Simulation summary

* α-cristobalite SiO2(101) with 4.9 single silanols per nm², etch step (*O)SiF3 + CF2(g) → SiF3-CF2-*O (CF2 inserting into the Si-O back bond; once the site has reacted with 2 HF), 1.63 nm² cell: RPBE//r2SCAN+rVV10 (remark: r2SCAN+rVV10 missed its lab check on barriers) activation barrier (from the adsorbed state) 1.03 eV, transition-state energy (relative to the separated reactants) 1.01 eV, reverse barrier 1.38 eV